r2SCAN run on Cr2ZrGeSe6 [Fdd2] finished: modulus of elasticity in shear = 33 GPa, tensile modulus = 81 GPa
G₀W₀@HSE06 with spin-orbit coupling run on GaGe2Sb [I-42d], start: HSE06 finished: energy margin of the class assignment at the G0W0 level = 0.32 eV, E_inv (G0W0, negative for inverted bands) = 0.32 eV
r2SCAN run on tetragonal Hf2Ti2Pd intermetallic [I4/mmm] finished: modulus of elasticity in shear = 46 GPa, tensile modulus = 123 GPa
r2SCAN run on rhombohedral Ti3W4C5 (titanium tungsten carbide) [R-3m] finished: K0 = 306 GPa
r2SCAN+rVV10 run on AuSbO2 [P-1] finished: cell volume per atom = 14.4 Å3/atom
r2SCAN+U run on monoclinic Co3AuO6 (cobalt gold oxide) [C2/m] finished: formation energy = -0.81 eV atom⁻¹
r2SCAN+rVV10 run on orthorhombic LiInS2 (lithium indium disulfide) [Pnnm] finished: formation energy = -1.07 eV atom⁻¹
HSE06 run on orthorhombic Na2HfS3 (sodium hafnium sulfide) [Fddd] finished: theoretical band-gap energy = 3.01 eV
r2SCAN run on tetragonal InTi4N5 (indium titanium nitride) [I4/m] finished: mass per unit volume = 6.15 g/cm^3, E_compound − E_competing phases = 245 meV/atom, energy of cohesion = 5.86 eV atom⁻¹, density of states at the Fermi level = 0.42 per eV per atom
r2SCAN+rVV10 run on tetragonal ordered ZnTe0.5S0.5 [P-4m2] finished: mass per unit volume = 5.15 g/cm^3, E_compound − E_competing phases = 46 meV/atom, energy of cohesion = 2.94 eV atom⁻¹
r2SCAN run on ScGaAl2O6 [Pna21] finished: modulus of elasticity in shear = 93 GPa, tensile modulus = 242 GPa
r2SCAN run on triclinic Pa2Ti2Sn4O13 (protactinium titanium tin oxide) [P1] finished: modulus of elasticity in shear = 37 GPa, tensile modulus = 96 GPa
r2SCAN+U run on LaMn3V4O12 [Im-3] finished: formation energy = -2.57 eV atom⁻¹
r2SCAN+U run on CoFeSc2AlO7 [P63mc] finished: maximum local moment m_max = 3.78 μ_B, saturation magnetic polarisation Js = 0.00 T, E(lowest non-FM order) − E(FM) = -135 meV per magnetic atom
r2SCAN run on hexagonal CoNiP [P-62m] finished: formation energy = -0.42 eV atom⁻¹
r2SCAN run on monoclinic Na2BaMgI6 (sodium barium magnesium iodide) [Pc] finished: mass per unit volume = 4.28 g/cm^3, E_compound − E_competing phases = 29 meV/atom, energy of cohesion = 2.90 eV atom⁻¹